When RbTlI6 (Pmn21) is calculated with r2SCANh, the mean atomic volume is 43.8 Å^3/atom. We ran r2SCAN meta-GGA on Pd5In4Ga (P4/mmm) and found that its mean atomic volume is 16.9 Å^3/atom. When tetragonal Lu2BiO2 (I4/mmm) is calculated with r2SCAN+rVV10, the mean atomic volume is 18.7 Å^3/atom. We ran r2SCAN meta-GGA on TlMnTe2 (I-4m2) and found that its mean atomic volume is 32.3 Å^3/atom.